{"formula": "Na₆AsPS₈", "sg": "#6", "xc": "DFT (r2SCAN)", "relative permittivity εr (electronic contribution, averaged over directions)": 3.209, "polarization-averaged long-wavelength refractive index": 1.791}
{"formula": "Sr6ZrO8", "sg": "Fm-3m", "xc": "DFT (r2SCAN)", "relative permittivity εr (electronic contribution, averaged over directions)": 3.387, "polarization-averaged long-wavelength refractive index": 1.841, "extraordinary minus ordinary refractive index": 0.000}